First-principles data

hybrid DFT (HSE06) gives Sr3AgPd2Zn3Ga3 (Cm) (remark: doubtful) an energy of mixing from SrPdZnGa and SrAgZnGa in the R3m structure of 6.885 meV/atom.